{"formula": "S replacing Ti at the N-terminated wurtzite AlN(000-1)/C54 TiSi2(001) coincidence interface", "case": "most stable site, solute coverage 1 atom/0.79 nm², coincidence of 4:9 surface cells, twist angle 0.1°, in-plane strain in AlN of 2.5% and 1.9%, axes ordered a < b < c", "xc": "DFT (r2SCAN)", "remark": "an idealized interface, with no sites tried inside the AlN", "shortest S-Si distance from the solute [Å]": 2.18, "shortest S-Ti distance from the solute [Å]": 2.45, "shortest S-Al distance from the solute [Å]": 2.88, "shortest S-N distance from the solute [Å]": 2.94, "Bader charge on the S solute atom [e]": -1.48, "volume of the Voronoi polyhedron around the S solute [Å^3]": 16.0}